Simulation summary

formula, symmetry, system, functional, remark, result
cuprite-type Ag2O, -, -, DFT (PBEsol), -, elastic constant C11 89.30 GPa; elastic constant C12 90.23 GPa; elastic constant C44 -4.43 GPa
Ga4AlBN6, P3m1, -, PET-OMat-S (machine-learned potential), -, elastic constant C11 200.0 GPa; elastic constant C12 248.4 GPa; elastic constant C13 93.55 GPa; elastic constant C33 409.8 GPa; elastic constant C44 86.43 GPa
Hg-Cu-Sn compound Hg2CuSn, "Fm-3m, #225", cell parameters taken from Rh2CuSn, PET-OMat-S (machine-learned potential), -, elastic constant C11 321.7 GPa; elastic constant C12 372.0 GPa; elastic constant C44 41.61 GPa
Co2RuSi6 (cobalt ruthenium silicide), "P-3m1, #164", -, SevenNet-0 (machine-learned potential), -, elastic constant C11 171.6 GPa; elastic constant C12 152.1 GPa; elastic constant C13 167.4 GPa; elastic constant C33 232.0 GPa; elastic constant C44 29.13 GPa
GeZn3O4, P3m1, -, MACE-MPA-0 (machine-learned potential), -, elastic constant C11 141.4 GPa; elastic constant C12 89.23 GPa; elastic constant C13 52.99 GPa; elastic constant C33 116.8 GPa; elastic constant C44 -78.83 GPa
Ti-Pd-Al compound TiPd3Al2, "P-3m1, #164", -, EAM (force field), -, elastic constant C11 157.7 GPa; elastic constant C12 89.90 GPa; elastic constant C13 68.26 GPa; elastic constant C33 186.4 GPa; elastic constant C44 12.85 GPa
AuAgPdSn, P3m1, -, PET-OMat-S (machine-learned potential), -, elastic constant C11 63.07 GPa; elastic constant C12 83.01 GPa; elastic constant C13 65.60 GPa; elastic constant C33 120.8 GPa; elastic constant C44 24.66 GPa
BaAl2SnO6 (barium aluminum tin oxide), "P4/mmm, #123", -, rigid-ion Morse (force field), -, elastic constant C11 207.1 GPa; elastic constant C12 226.2 GPa; elastic constant C13 134.1 GPa; elastic constant C33 304.0 GPa; elastic constant C44 89.31 GPa
Co-Pt compound CoPt, "Pm-3m, #221", -, AM05, doubtful: the cell is unstable against strain in DFT, elastic constant C11 126.4 GPa; elastic constant C12 301.0 GPa; elastic constant C44 148.1 GPa
HgPbSSe, "P3m1, #156", -, DFT (PBE), -, elastic constant C11 44.43 GPa; elastic constant C12 28.74 GPa; elastic constant C13 29.73 GPa; elastic constant C33 45.52 GPa; elastic constant C44 -8.64 GPa
BaLa3As3S, "P-6m2, #187", -, MACE-MPA-0 (machine-learned potential), doubtful: the cell is unstable against strain in DFT, elastic constant C11 63.18 GPa; elastic constant C12 66.65 GPa; elastic constant C13 17.27 GPa; elastic constant C33 90.20 GPa; elastic constant C44 18.85 GPa
CdLa2P2Te, "P-6m2, #187", -, PET-OMat-S (machine-learned potential), -, elastic constant C11 59.80 GPa; elastic constant C12 32.70 GPa; elastic constant C13 32.84 GPa; elastic constant C33 82.46 GPa; elastic constant C44 -0.71 GPa